Calculated properties

Calculations on AgAu(OH)$_2$ (C2, No. 5) with r2SCAN+rVV10 yield a density of 7.99 g/cm³, an energy above competing phases of 126 meV/atom and a cohesive energy of 3.39 eV/atom.
With r²SCAN, we obtain for TaVO3F4 (Cc) a density of 4.30 g/cm³, an energy above competing phases of 22 meV/atom and a cohesive energy of 5.79 eV/atom.
Calculations on Fe$_2$HfSe$_4$ (C2/m, No. 12) with r2SCAN+rVV10 yield a density of 6.30 g/cm³, an energy above competing phases of 75 meV/atom and a cohesive energy of 4.71 eV/atom.
Calculations on MnCoNi$_2$Ge$_2$ (P3m1, No. 156) with r²SCAN yield a density of 8.59 g/cm³, a cohesive energy of 4.39 eV/atom and a states at Fermi level of 0.347 per eV per atom.
Calculations on sodium beryllate (Na$_2$BeO$_2$) (I-42d, No. 122) with r²SCAN yield a density of 2.99 g/cm³, an energy above competing phases of 169 meV/atom and a cohesive energy of 4.23 eV/atom.
Calculations on Zn$_2$GeO$_3$ (C2/c, No. 15) with r²SCAN yield a density of 5.11 g/cm³, an energy above competing phases of 54 meV/atom and a cohesive energy of 4.07 eV/atom.
With r²SCAN, we obtain for NbOF (P-1) a density of 5.33 g/cm³, an energy above competing phases of 136 meV/atom and a cohesive energy of 6.10 eV/atom.
With r²SCAN, we obtain for CoGaGe$_2$ (P2/c, No. 13) a density of 7.33 g/cm³, an energy above competing phases of 40 meV/atom, a cohesive energy of 3.89 eV/atom and a states at Fermi level of 0.31 per eV per atom.
Calculations on CrSeS (C2/m, No. 12) with r2SCAN+rVV10 yield a density of 4.65 g/cm³, an energy above competing phases of 121 meV/atom, a cohesive energy of 3.87 eV/atom and a states at Fermi level of 0.52 per eV per atom.
With r2SCAN+rVV10, we obtain for Rb$_2$(NH$_2$)Cl (Pnma, No. 62) a density of 3.15 g/cm³, an energy above competing phases of 4 meV/atom and a cohesive energy of 3.12 eV/atom.
With r2SCAN+rVV10, we obtain for BAsO$_3$Se (C2/m, No. 12) a density of 3.71 g/cm³, an energy above competing phases of 135 meV/atom, a cohesive energy of 4.92 eV/atom and a states at Fermi level of 0.06 per eV per atom.
With r²SCAN, we obtain for Sr2MoOS3 (P1) a density of 4.07 g/cm³, an energy above competing phases of 107 meV/atom, a cohesive energy of 4.97 eV/atom and a states at Fermi level of 0.10 per eV per atom.
Calculations on Ag2IrWO6 (Cmcm) with r²SCAN yield a density of 9.18 g/cm³, an energy above competing phases of 126 meV/atom, a cohesive energy of 4.93 eV/atom and a states at Fermi level of 0.36 per eV per atom.
Calculations on Pr2Cd3Sb4 (C2/c) with r2SCAN+rVV10 yield a density of 7.63 g/cm³, an energy above competing phases of -5 meV/atom and a states at Fermi level of 0.26 per eV per atom.
With rev-vdW-DF2, we obtain for Si$_5$C$_2$F$_{12}$ (P-43m, No. 215) a density of 2.19 g/cm³ and an energy above competing phases of 40 meV/atom.
Calculations on FeInO$_3$ (R3m, No. 160) with r²SCAN yield a density of 6.18 g/cm³, an energy above competing phases of 24 meV/atom and a cohesive energy of 4.86 eV/atom.
Calculations on CaBe(CO3)2 (C2221) with r²SCAN yield a density of 2.13 g/cm³, an energy above competing phases of 28 meV/atom and a cohesive energy of 6.01 eV/atom.
With r2SCAN+rVV10, we obtain for YCF$_7$ (P-3, No. 147) a density of 2.91 g/cm³, an energy above competing phases of 97 meV/atom and a cohesive energy of 5.08 eV/atom.
Calculations on CaLaHfB$_3$N$_6$ (P-1, No. 2) with r2SCAN+rVV10 yield a density of 5.96 g/cm³, an energy above competing phases of 113 meV/atom and a cohesive energy of 6.59 eV/atom.
Calculations on anatase titanium(IV) oxide with r2SCAN+rVV10 yield a density of 3.91 g/cm³ and a cohesive energy of 6.91 eV/atom. Experimentally, it has a density of 3.84 g/cm³ (anatase) and a cohesive energy of 6.5625 eV per atom (anatase, 0 K).
With r²SCAN, we obtain for monocalcium silicate (CaSiO$_3$) (R-3, No. 148) a density of 3.67 g/cm³, an energy above competing phases of 260 meV/atom and a cohesive energy of 6.07 eV/atom. Experimentally, CaSiO3 (wollastonite, triclinic, P-1) has a density of 2.915 g/cm³.
With r2SCAN+rVV10, we obtain for Sb2S3 (P21/m) (no spin) a density of 4.51 g/cm³ and a cohesive energy of 3.26 eV/atom. In the lab, Sb2S3 (Pnma) shows a cohesive energy of 3.12 eV per atom (heats of formation). In the lab, Sb2S3 (orthorhombic, Pnma) shows a density of 4.6 g/cm³.
Calculations on Ba3YWAs5 (P-1) with r²SCAN yield a density of 5.60 g/cm³, an energy above competing phases of 95 meV/atom and a cohesive energy of 4.36 eV/atom.
Calculations on LiMgH$_3$ (Cmcm, No. 63) with r²SCAN yield a density of 1.22 g/cm³, an energy above competing phases of 49 meV/atom and a cohesive energy of 2.36 eV/atom.